Calculated properties

At the OFR2 level, Cd$_{6}$S$_{5}$Se (#156) shows a V/N of 25 Å³ per atom.